Task: estimate the PET-OMAD-S (machine-learned potential) result for Ti₃MoC₄ (titanium molybdenum carbide) (#139).
Answer: Hill shear modulus 162.9 GPa, E_Hill 406.4 GPa, C11 558.0 GPa, C12 128.4 GPa, C13 121.7 GPa and C33 556.6 GPa

Task: estimate the PBEsol result for Sr₂Au₂PAs (#187).
Answer: Hill shear modulus 39.69 GPa, E_Hill 99.71 GPa, C11 161.2 GPa, C12 65.49 GPa, C13 30.16 GPa and C33 84.75 GPa